DFT results

| Crystal | Space group | Method | Bare conduction-electron plasma energy Ep [eV] | Lowest of the three principal unscreened plasma energies [eV] | Lowest plasmon frequency [eV] | Plasmonic FOM (−Re ε/Im ε) at 633 nm | Solar absorptance at zero transmittance [%] | Light transmittance τv of a 10 nm layer [%] |
|---|---|---|---|---|---|---|---|---|
| tetragonal NbRuTa4 | P4/mmm | r²SCAN | 6.02 | 4.10 | 22.44 | 0.21 | 35 | 19 |